Computed values

[r2SCAN meta-GGA] TiAu4 (space group I4/m): one-dimensional rms displacement of Ti atoms at 298 K = 0.080 Å, one-dimensional rms displacement of Au atoms at 298 K = 0.084 Å
[r2SCAN+U] Rb2MnF5 (space group P4/mmm): one-dimensional rms displacement of Rb atoms at 298 K = 0.161 Å, one-dimensional rms displacement of Mn atoms at 298 K = 0.109 Å, one-dimensional rms displacement of F atoms at 298 K = 0.158 Å
[r2SCAN+rVV10] monoclinic Ba6TeSe2S3 (space group #12): one-dimensional rms displacement of Ba atoms at 298 K = 0.103 Å, one-dimensional rms displacement of Te atoms at 298 K = 0.102 Å, one-dimensional rms displacement of Se atoms at 298 K = 0.107 Å, one-dimensional rms displacement of S atoms at 298 K = 0.108 Å
[r2SCAN meta-GGA] β-NaFeO2-type lithium indium disulfide: one-dimensional rms displacement of Li atoms at 298 K = 0.146 Å, one-dimensional rms displacement of In atoms at 298 K = 0.113 Å, one-dimensional rms displacement of S atoms at 298 K = 0.116 Å